Calculated properties

GGA-PBEsol gives Au3Zn2 (space group C2/m) a density of states within about 0.4 eV of the Fermi energy of 0.246 states/eV per atom.

GGA-PBEsol gives Pd3Au3Cu3InSn2 (space group P-1) a density of states within about 0.4 eV of the Fermi energy of 0.405 states/eV per atom, a shear modulus (VRH average) of 30.32 GPa, a polycrystalline Young's modulus (Hill) of 85.28 GPa, a highest Γ-point phonon frequency of the simulation cell of 194.6 cm⁻¹, a PdAuCuIn–PdAuCuSn mixing energy (Pmmm endmembers as reference) of -0.515 meV atom⁻¹ and a polycrystalline Poisson's ratio ν (Hill average) of 0.406.

HSE predicts that Fe3AlGe2 (space group Cmmm) has a density of states within about 0.4 eV of the Fermi energy of 0.334 states/eV per atom, a spin polarisation in the vicinity of the Fermi level of -7.39 % and a largest local spin magnetic moment μ_spin of 2.724 μ_B.

HSE gives MgCd2Sc6In3 (space group C2/m) a density of states within about 0.4 eV of the Fermi energy of 0.559 states/eV per atom.

MS2 gives AlAu (space group P-6m2) ((1,1) superlattice) a density of states within about 0.4 eV of the Fermi energy of 0.324 states/eV per atom.

AM05 gives MgTiRuIr (space group Imm2) a density of states within about 0.4 eV of the Fermi energy of 0.686 states/eV per atom.

r2SCAN+D3(BJ) predicts that Nb3SeTe8 (space group C2/m) (sheared by +1.12% between the [100] and [010] axes) has a density of states within about 0.4 eV of the Fermi energy of 0.636 states/eV per atom, an energy relative to the unstrained structure of 0.129 meV atom⁻¹ and a shearing stress of 0.136 GPa.

r2SCAN+rVV10 gives Ca2Rh3Cu2B4 (space group Fmmm) a density of states within about 0.4 eV of the Fermi energy of 0.346 states/eV per atom.

PBEsol+SOC predicts that Co2CrS4 (space group P-42m) has a density of states within about 0.4 eV of the Fermi energy of 0.758 states/eV per atom, a largest local spin magnetic moment μ_spin of 0.808 μ_B and a largest single-atom μ_orb (magnitude) of 0.027 μ_B.

GGA-PBEsol gives TaTi2N3 (space group P63mc) a density of states within about 0.4 eV of the Fermi energy of 0.614 states/eV per atom, a shear modulus (VRH average) of 42.97 GPa, a polycrystalline Young's modulus (Hill) of 121.2 GPa, a C11 of 295.0 GPa, a C12 of 180.5 GPa and a C13 of 186.2 GPa.

GGA-PBEsol predicts that Sc2IrNi (space group Cmmm) has a density of states within about 0.4 eV of the Fermi energy of 0.543 states/eV per atom and a highest Γ-point phonon frequency of the simulation cell of 331.8 cm⁻¹.

HSE predicts that AlB2-type TaB2 (space group P6/mmm) has a density of states within about 0.4 eV of the Fermi energy of 0.285 states/eV per atom.

optB88-vdW gives Hf4ZrS9Te (space group P3m1) (+3% uniaxial strain along [11-20], other dimensions held) a density of states within about 0.4 eV of the Fermi energy of 0.226 states/eV per atom, an energy relative to the unstrained structure of 8.175 meV atom⁻¹ and a uniaxial tensile stress (negative in compression) of 3.796 GPa.

HSE predicts that Co2Pt (space group P-3m1) (remark: doubtful: the run may have ended in a false, metastable or unconverged electronic or spin state) has a density of states within about 0.4 eV of the Fermi energy of 0.563 states/eV per atom, a spin polarisation in the vicinity of the Fermi level of -51.74 % and a largest local spin magnetic moment μ_spin of 2.089 μ_B.

r2SCAN+SOC gives Ba2Y2Li3Ag (space group I4mm) a density of states within about 0.4 eV of the Fermi energy of 0.994 states/eV per atom and a BaYAg2–BaYLi2 mixing energy (P4/mmm endmembers as reference) of -10.17 meV atom⁻¹.

LDA (VWN) predicts that W4Mo2C3Si3 (space group P3m1) has a density of states within about 0.4 eV of the Fermi energy of 0.428 states/eV per atom.

BEEF-vdW gives Mn6SSe2Te3 (space group Pm) (in the Mg6SSe2Te3 lattice) a density of states within about 0.4 eV of the Fermi energy of 0.471 states/eV per atom, a spin polarisation in the vicinity of the Fermi level of -75.45 % and a largest local spin magnetic moment μ_spin of 4.417 μ_B.

LDA (VWN) gives Mo3PtS7Te (space group P3m1) a density of states within about 0.4 eV of the Fermi energy of 0.270 states/eV per atom.

HSE gives Sc2AsSe (space group C2/m) a density of states within about 0.4 eV of the Fermi energy of 0.332 states/eV per atom.

r2SCAN+rVV10 predicts that paramontroseite vanadium dioxide (space group Pnma) (under biaxial strain of -2.4% in the (010) plane) has a density of states within about 0.4 eV of the Fermi energy of 0.400 states/eV per atom, a spin polarisation in the vicinity of the Fermi level of 99.85 %, a largest local spin magnetic moment μ_spin of 0.898 μ_B, an energy relative to the unstrained structure of 7.334 meV atom⁻¹ and an average in-plane stress (tensile positive) of -5.115 GPa.

rSCAN predicts that TaVB4 (space group P6/mmm) ((1,1) superlattice) has a density of states within about 0.4 eV of the Fermi energy of 0.381 states/eV per atom.

LDA predicts that CuZn3Te4 (space group P-43m) has a density of states within about 0.4 eV of the Fermi energy of 0.420 states/eV per atom.

GGA-PBEsol predicts that ordered Mn3In0.5Ga0.5C (space group Fm-3m) has a density of states within about 0.4 eV of the Fermi energy of 0.905 states/eV per atom, a spin polarisation in the vicinity of the Fermi level of -28.59 %, a shear modulus (VRH average) of 132.4 GPa, a polycrystalline Young's modulus (Hill) of 333.4 GPa, a highest Γ-point phonon frequency of the simulation cell of 707.3 cm⁻¹ and a largest local spin magnetic moment μ_spin of 1.276 μ_B.

OFR2 predicts that VW (space group Pm-3m) has a density of states within about 0.4 eV of the Fermi energy of 0.882 states/eV per atom.